Calculated properties

β-gallium(III) oxide, Ga-site Fe complexed with Ga-site Li, ground-state structure at each charge state q by r2SCAN meta-GGA (remark: its two charges lie on unlike sites or axes; not checked against measurements) -> charge-state transition level (2-/-) referenced to the VBM 1.56 eV, pressure derivative of the (-1/-2) level position above the valence-band maximum 33 meV/GPa, pressure coefficient of the energy separation from the (-1/-2) level up to the CBM 12 meV/GPa